Simulation summary

At the MACE-MPA-0 (machine-learned potential) level, the neutral S vacancy (V_{S}) (site 5 of 5) in rhombohedral CdS (space group R3m) (S-rich environment, 40 atoms per supercell) shows a formation energy E_f of 2.84 eV. At the MS-B86bl level, the neutral Fe vacancy (V_{Fe}) (site 1 of 3) in tetragonal IrFe7 (space group I4/mmm) (32-atom supercell) shows a density of states within about 0.4 eV of the Fermi energy of 0.813 states/eV per atom, a spin polarization around the Fermi energy of 11.99 %, a M_tot per cell of 70.47 μB and a largest local spin magnetic moment μ_spin of 2.663 μB. According to r²SCAN+rVV10, a two-dimensional crystal of orthorhombic Ni2TaTe2 (space group Pnma) (number of layers: 1) has an E_f of -0.33 eV per atom. According to r²SCAN+SOC, the (101) surface of Nb3Pd2 (space group I4/mmm) (11.0 Å film) has an E_vac − EF of 4.24 eV. At the LDA level, orthorhombic AlGaNAs(110) (space group P222_1) (7.1 Å thick) shows an electron affinity of 4.33 eV. According to rev-vdW-DF2, monoclinic Ga3AlTeS2Se (space group Cm) has a mean Te–neighbor distance (3 nearest neighbors) of 2.641 angstrom and a mean S–neighbor distance (3 nearest neighbors) of 2.386 angstrom. At the r²SCAN+rVV10 level, a sheet of ScGeBiTe4 (space group R3m) (1 layer) (remark: doubtful) shows an electron affinity of 4.98 eV. According to PBEsol+DMFT, tetragonal Ni4MgP2 (space group P4_2/mnm) has a maximum PM-phase persistent d-shell moment of 0.058 μB and a largest instantaneous d-shell magnetic moment of 0.987 μB.